First-principles data

Q: What does r2SCAN+rVV10 give for Cd2AuInTe4 (I-42m)?
A: The formation energy is -0.4 eV/atom.

Q: What does HSE06 give for orthorhombic GaCsOCl2 (#57)?
A: The formation energy is -1.8 eV/atom.